Calculated properties

Formula & Symmetry & Case & Functional & Remark & top zone-centre optical mode [1/cm] \\
\hline
CeCuGe & #194 & (0001) plane strained biaxially by +0.8% & DFT (PBEsol) & without LO-TO splitting & 229 \\
Ta$_2$GaC & #166 & - & DFT (PBEsol) & without LO-TO splitting & 700 \\
TaSi$_2$ & #70 & +4.5% shear, axes [100] and [001] & r2SCAN meta-GGA & without LO-TO splitting & 450 \\
RhCu$_5$ & #65 & +1.8% shear, axes [100] and [001] & DFT (PBEsol) & without LO-TO splitting & 263 \\